DFT-HSE06 gives a zinc substitutional on gallium in tetragonal ordered Ga₀.₅Al₀.₅Sb (P4̄m2) (ordered phase of the alloy) (remark: not checked against measurements) a most positive thermodynamically stable charge state of 0.00 e and a lowest stable charge state of -1 e.
r2SCAN with HSE06 band edges gives interstitial argon in cubic ordered Mg₀.₂₅Zn₀.₇₅Se (P4̄3m) (ordered phase of the alloy) (remark: the carriers may be the host's own; a lower state may be missing; the guest may have taken a host atom's site; a further charge may be stable) a most positive thermodynamically stable charge state of 2 e.
r2SCAN with HSE06 band edges predicts that a zirconium substitutional on barium in rhombohedral BaTiO₃ (remark: a further charge may be stable) has a most positive thermodynamically stable charge state of 2 e and a lowest stable charge state of 1 e.
DFT-HSE06 gives a selenium substitutional on oxygen in α-TeO₂ (remark: a further charge may be stable) a most positive thermodynamically stable charge state of 4 e and a lowest stable charge state of -2 e.
DFT-HSE06 gives a phosphorus substitutional on sulfur in galena (PbS) (Fm3̄m) (remark: this method missed its lab check) a most positive thermodynamically stable charge state of 0.00 e and a lowest stable charge state of -1 e.
DFT-HSE06 gives a strontium substitutional on yttrium in YAG (Y₃Al₅O₁₂) (Ia3̄d) (remark: a charge may not be stable; a further charge may be stable; not checked against measurements) a most positive thermodynamically stable charge state of 1 e.
r2SCAN with HSE06 band edges predicts that a cerium substitutional on gallium in cubic ordered Ga₀.₂₅Al₀.₇₅P (P4̄3m) (ordered phase of the alloy) (remark: not checked against measurements) has a most positive thermodynamically stable charge state of 1 e and a lowest stable charge state of 0.00 e.
DFT-HSE06 predicts that a tellurium substitutional on arsenic in tetragonal ordered AlSb₀.₅As₀.₅ (P4̄m2) (ordered phase of the alloy) (remark: a further charge may be stable; this method missed its lab check) has a most positive thermodynamically stable charge state of 1 e and a lowest stable charge state of 0.00 e.